compound  symmetry  case  functional  remark  result
Ga$_{2}$InAsSb$_{2}$  P3m1, No. 156  (11$\bar{2}$0) surface, t$_{film}$ = 6.5 Å  DFT-PBEsol  doubtful: the gap is so narrow that the bands may be crossed or inverted  theoretical minimum vertical band gap 0.395 eV
aluminium arsenide (AlAs)  -  (001)-oriented slab, with a thickness of about 8 Å  optB88-vdW  -  workfunction 5.1 eV
MoSi$_{7}$C$_{8}$  R3m, No. 160  N-on-C substitution (site 5 of 8), with 12.5% nitrogen  DFT (LDA)  -  density of states within about 0.4 eV of the Fermi energy 0.219 states/eV per atom
LaOBiSeS  -  2D form  HSEsol  -  ionization potential 5.6 eV
AgCuAl$_{2}$  R3m, No. 160  (11$\bar{2}$0) surface, t$_{film}$ = 5.8 Å  DFT-PBEsol  -  density of states within about 0.2 eV of the Fermi energy 0.369 states/eV per atom
Mo$_{2}$S$_{3}$Se  C2/m, No. 12  2D form, 1 layer thick  rev-vdW-DF2  doubtful  ionization potential 5.7 eV
Mg$_{8}$Si$_{3}$Ge  Pm$\bar{3}$m, No. 221  -  PET-MAD-S 1.6 (machine-learned potential)  -  ΔE$_{f}$ -0.2 eV atom⁻¹
SrZn$_{2}$Sb$_{2}$  P$\bar{3}$m1, No. 164  -  SevenNet-0 (machine-learned potential)  -  ΔE$_{f}$ -0.5 eV atom⁻¹